{"formula": "Co₄IrTi", "sg": "#216", "case": "uniaxial strain ∥ [001]: -1.2%", "xc": "GGA-PBEsol", "V/N [Å^3/atom]": 11.7}
{"formula": "L12 CrPd₃", "sg": "#221", "case": "(001) biaxial strain, ε = -0.8%", "xc": "r²SCAN", "V/N [Å^3/atom]": 14.7}
{"formula": "NbWB2", "sg": "P1", "case": "P1 order with 55% unlike pairs", "xc": "r²SCAN", "V/N [Å^3/atom]": 10.8}
{"formula": "MgHfN2", "sg": "P3m1", "case": "-1.5% biaxial strain in the (11-20) plane", "xc": "GGA-PBEsol", "V/N [Å^3/atom]": 12.1}
{"formula": "N", "sg": "#194", "case": "at 1.5 gigapascals", "xc": "r2SCAN+D3(BJ)", "V/N [Å^3/atom]": 16.6}
{"formula": "Au5Pt", "sg": "P-62m", "xc": "EAM (force field)", "V/N [Å^3/atom]": 16.7}
{"formula": "CaMgPd₂Si₂", "sg": "#164", "case": "uniaxial strain ∥ [112̄0]: +1%", "xc": "GGA-PBEsol", "V/N [Å^3/atom]": 17.9}
{"formula": "C₁₈H₁₂Br₄", "sg": "#2", "case": "(001) biaxial strain, ε = -1.2%", "xc": "rVV10", "V/N [Å^3/atom]": 12.3}
{"formula": "Au₃W", "sg": "#59", "case": "uniaxial strain ∥ [010]: +0.75%", "xc": "HSE", "V/N [Å^3/atom]": 16.8}
{"formula": "Pt₂S₈SnTi", "sg": "#12", "case": "uniaxial strain ∥ [001]: +0.8%", "xc": "GGA-PBEsol", "V/N [Å^3/atom]": 20.5}
{"formula": "Co7Pt", "sg": "Fm-3m", "case": "+1% biaxial strain in the (001) plane", "xc": "EAM (force field)", "V/N [Å^3/atom]": 11.5}
{"formula": "AgCuGeTe₄Zn", "sg": "#82", "xc": "r²SCAN", "V/N [Å^3/atom]": 28.8}